With optB88-vdW//rev-vdW-DF2, we obtain for breakdown of Co(C2H4)Cl already adsorbed on Al/Co-terminated CoAl(110) into CoCl* and C2H4* (remark: this method puts whole depositions too far uphill; the program warned about an electronic state) a ΔE_rxn (species adsorbed separately) of -0.40 eV.
Calculations on SiHF3_ads → SiF3_ads + H_ads on silicon-terminated Mo5Si3(110) with optB88-vdW//rev-vdW-DF2 (remark: not checked against measurements) yield a ΔE_rxn (species adsorbed separately) of -1.01 eV.
With ωB97M-V//r²SCAN+rVV10 with a CCSD(T) cluster correction, we obtain for the etch step (*NH)2(*O)SiF + H(g) → (*NH)(*O)SiHF + *NH• (H• breaking the Si-N back bond, from the Si side; NH in place of two of the site's O neighbours) on α-cristobalite SiO2(101) with 4.9 ≡Si-OH per nm² (one OH per surface Si bearing it) (in-plane supercell area: 1.63 nm2) (remark: not checked against measurements; the product is barely a minimum) a reaction energy relative to the separated reactants of 1.31 eV.
Calculations on the reaction SiH3* → SiH* + H2(g) (elimination from an adsorbed fragment; the group's H leaves with one of its own H atoms) at the two atoms of one dimer (Si-SiH3 and Si-H) on otherwise H-covered Si(001) with a (2×1) reconstruction (2.36 nm² simulation cell) with rev-vdW-DF2//r²SCAN+rVV10 (remark: not checked against measurements) yield an energy of reaction to the separated products of 1.89 eV, a ΔE(ads. products), pre-desorption reaction energy of 1.84 eV and an energy cost of desorbing the gaseous product from the surface of 0.05 eV.
Calculations on splitting of CH3C(O)2CHC(C)O* into co-products CH3C(CH)(O)O* and CCO* on the (10-11) face of ruthenium with rev-vdW-DF2 (remark: not checked against measurements) yield a ΔE_rxn (species adsorbed separately) of -0.10 eV.
With r²SCAN+rVV10//rev-vdW-DF2, we obtain for Al(Me-amd)(CH3)* → Al(Me-amd)* + CH3* on the Al/Rh-terminated RhAl(110) surface (Me-amd: N,N'-dimethylacetamidinate) (remark: this method puts whole depositions too far uphill) a ΔE_rxn (species adsorbed separately) of -0.09 eV.
With optB88-vdW//rev-vdW-DF2, we obtain for the dissociation of adsorbed COOH into adsorbed CO2 and H on the Al/Ir-terminated IrAl(110) surface (remark: not checked against measurements) a ΔE_rxn (species adsorbed separately) of 0.01 eV.
With RPBE//rev-vdW-DF2, we obtain for CH2NH2(ads) → CHNH2(ads) + H(ads) on Si-terminated C54-phase TiSi2(111) (remark: not checked against measurements) a ΔE_rxn (species adsorbed separately) of 0.49 eV.
With optB88-vdW//rev-vdW-DF2, we obtain for the reaction Mo(cyclo[CCHCHCHCH])(Cp)* → Mo(Cp)* + cyclo[CCHCHCHCH]* on Mo(110) (remark: this method puts whole depositions too far uphill) a ΔE_rxn (species adsorbed separately) of 0.30 eV.
With RPBE//rev-vdW-DF2, we obtain for the reaction CFO* → CO* + F* on Rh(211) (remark: not checked against measurements) a ΔE_rxn (species adsorbed separately) of -1.14 eV.
Calculations on the dissociation of adsorbed CH3CH2C into adsorbed CH3CHC and H on Ir(211) with RPBE//rev-vdW-DF2 (remark: not checked against measurements) yield a ΔE_rxn (species adsorbed separately) of -0.15 eV.
With r²SCAN+rVV10//rev-vdW-DF2, we obtain for the reaction TiCpNCl2* → TiCpCl2* + N* on N/Ti-terminated TiN(100) (remark: this method puts whole depositions too far uphill) a ΔE_rxn (species adsorbed separately) of 1.67 eV.
With RPBE//rev-vdW-DF2, we obtain for SiHF2_ads → SiF2_ads + H_ads on silicon-terminated NbSi2(10-12) (remark: not checked against measurements) a ΔE_rxn (species adsorbed separately) of -0.24 eV.
With rev-vdW-DF2, we obtain for the reaction Al(Me-amd)I* → Al(Me-amd)* + I* on Al-terminated θ-CuAl2(001) (Me-amd: N,N'-dimethylacetamidinate) (remark: this method puts whole depositions too far uphill) a ΔE_rxn (species adsorbed separately) of 0.31 eV.
Calculations on CH3CC_ads → CH2CC_ads + H_ads on silicon-terminated NiSi2(111) with rev-vdW-DF2 (remark: not checked against measurements) yield a ΔE_rxn (species adsorbed separately) of 0.29 eV.
Calculations on the ligand transfer F* + Al(CH3)3 → CH3* + AlF(CH3)2, which hands CH3 to a top Ga atom (originally bonded to 3 F and 2 O; already with 1 CH3 in place of as many F) on fluorinated β-Ga2O3(010), with 11.6 F per nm² (1.37 nm² cell) with RPBE//r²SCAN+rVV10 (remark: not checked against measurements; the surface is metastable, as it has a lower form) yield a ΔEr from isolated reactants to desorbed products of -0.21 eV and a ΔE (separated reactants → separated products, most stable surface structure found) of -0.42 eV.
Calculations on the reaction N-H* + Mo(PhEt)2 → N-Mo(PhEt)(PhEt·H)* (Mo(PhEt)2 = bis(ethylbenzene)molybdenum) on amorphous Si3N4 with surface densities of 4.3 NH2 and 4.3 NH per nm² (1.16 nm² periodic slab model) with r²SCAN+rVV10 (remark: not checked against measurements; a structure isn't fully relaxed; its edge-sharing tetrahedra may be unusually reactive; one patch of a glass that a learned potential made; the slab has a lower form) yield a reaction energy to the adsorbed products relative to the separated reactants (annealed surface) of 0.19 eV.
Calculations on the reaction SiMe2(NMe2)2 → SiMe2(NMe2)* + NMe2* (SiMe2(NMe2)2 = bis(dimethylamino)dimethylsilane) on amorphous TiO2 surface bearing 4.1 OH groups per nm² (1.46 nm² periodic slab model) with r²SCAN+rVV10 (remark: not checked against measurements; one patch of a glass that a learned potential made) yield a reaction energy to the adsorbed products relative to the separated reactants (annealed surface) of -1.43 eV.
With RPBE//r²SCAN+rVV10, we obtain for the reaction CH3* + H* → CH4(g) (recombinative desorption) at the two atoms of one dimer (Si-CH3 and Ge-H) on otherwise uncovered silicon (001) surface with 2×1 periodicity (2.36 nm² simulation cell) (remark: not checked against measurements; other bonds change too; the surface rearranged as it relaxed) an energy of reaction to the separated products of 0.79 eV, a ΔE(ads. products), pre-desorption reaction energy of 0.88 eV and an energy cost of desorbing the gaseous product from the surface of -0.09 eV.
With rev-vdW-DF2//r²SCAN+rVV10, we obtain for the etch step *WBr + *Br → WBr2(g) (the W is an adatom, and takes Br from the terrace) on W(110) with 3.5 Br/nm² on the terrace (in-plane supercell area: 1.13 nm2) (remark: not checked against measurements; its electronic state is in doubt; the open-shell product is less sure) an E_rxn to the isolated products of 7.02 eV.
Calculations on CH2NH_ads → CH2N_ads + H_ads on silicon-terminated Mo3Si(110) with r²SCAN+rVV10//rev-vdW-DF2 (remark: not checked against measurements) yield a ΔE_rxn (species adsorbed separately) of 0.21 eV.
With RPBE//rev-vdW-DF2, we obtain for the dissociation of adsorbed SiI3 into adsorbed SiI2 and I on the Ni/Si-terminated NiSi(111) surface (remark: not checked against measurements; the surface itself rearranges; a bond is so stretched that an adsorbate may be little more than its pieces) a ΔE_rxn (species adsorbed separately) of -0.81 eV.
With rev-vdW-DF2 on r²SCAN+rVV10 geometries, we obtain for the reaction Si-H + HCl → Si-Cl + H2 of one molecule with one Si-H bond in amorphous SiC:H with a hydrogen content of 42 at.% (simulation cell Si40C44H60) (one typical site, r(Si–H) = 1.51 Å, CN of attacked Si = 1 H + 3 C, CN of leaving H = 1 Si) (remark: the same calculation in r2SCAN+rVV10 missed its lab check on reaction energies; the glass is a bond-switching model) a reaction energy (relative to the gas-phase molecule and pristine glass, by-product in the gas phase, negative if exothermic) of -0.24 eV.
With RPBE//rev-vdW-DF2, we obtain for ZnCl_ads + H_ads → Zn_ads + HCl_ads on the (111) surface of copper (remark: this method puts whole depositions too far uphill) a ΔE_rxn (species adsorbed separately) of 1.36 eV.
With optB88-vdW//rev-vdW-DF2, we obtain for cleavage of CHCHCHCHCH* into CHCHCH* and C2H2* on MnP-type RhSi(011) terminated by Si (axis convention b < a < c) (remark: not checked against measurements) a ΔE_rxn (species adsorbed separately) of -0.14 eV.
Calculations on the reaction O-H* + O-Hf(NMe2)3* → (O)2Hf(NMe2)2* + HNMe2 (later ligand exchange; following O-H* + Hf(NMe2)4 → O-Hf(NMe2)3* + HNMe2; the grafted Hf is bonded to two O of the surface) on hydroxylated monoclinic HfO2(-111), with 2.3 terminal OH and 2.3 bridging OH per nm² (1.31 nm² cell) with r²SCAN+rVV10 (remark: not checked against measurements) yield an energy of reaction to the separated products of 1.82 eV, a reaction energy to infinitely separated products (best site among those sampled) of 1.17 eV, a ΔE(ads. products), pre-desorption reaction energy of 0.64 eV and an energy cost of desorbing the gaseous product from the surface of 1.18 eV.
With RPBE//rev-vdW-DF2, we obtain for the dissociation of adsorbed HCN into adsorbed CN and H on Ni(111) (remark: not checked against measurements) a ΔE_rxn (species adsorbed separately) of 0.09 eV.
Calculations on the reaction Si-N + H2O → Si-OH + H-N of one molecule with one Si-N bond in amorphous hydrogenated silicon-rich nitride (SiN:H) with 13 atomic percent hydrogen (simulation cell Si52N56H16) (at one 1.75 Å bond picked for a low transition state, with the attacked Si bonded to 3 N and 1 Si, and the leaving N to 1 H and 2 Si at angles of 109° and 123° to the bond) with r²SCAN+rVV10 (remark: this method missed its lab check on reaction energies; the glass is a bond-switching model; the attacked bond doesn't fully break) yield a net reaction energy E_rxn (reference: molecule in vacuum and empty glass matrix, negative values favorable) of -1.14 eV.
Calculations on the reaction Ru(chd)* → Ru* + chd* on Al-terminated RuAl(100) (chd: 1,3-cyclohexadiene) with optB88-vdW//rev-vdW-DF2 (remark: this method puts whole depositions too far uphill) yield a ΔE_rxn (species adsorbed separately) of 0.73 eV.
Calculations on the formation of Mo(NH2)Cl* and Cl* from Mo(NH2)Cl2* on the Mo/N-terminated β-Mo2N(001) slab with r²SCAN+rVV10//rev-vdW-DF2 (remark: this method puts whole depositions too far uphill; the program warned about an electronic state) yield a ΔE_rxn (species adsorbed separately) of -0.18 eV.
Calculations on CH2CHCH2NC_ad → CH2CHCHNC_ad + H_ad on δ-Ni2Si (100) (Ni-terminated, axes b < a < c) with rev-vdW-DF2 (remark: not checked against measurements) yield a ΔE_rxn (species adsorbed separately) of 0.33 eV.
Calculations on the reaction SiH3* + H* → SiH4(g) (recombinative desorption) at an adatom and the nearest rest atom (N-SiH3 and Ga-H) on otherwise hydrogen-terminated GaN(0001) 2×2 surface with nitrogen adatoms (1.05 nm² simulation cell) with RPBE//r²SCAN+rVV10 (remark: not checked against measurements) yield an energy of reaction to the separated products of 2.75 eV, a ΔE(ads. products), pre-desorption reaction energy of 2.75 eV and an energy cost of desorbing the gaseous product from the surface of 0.01 eV.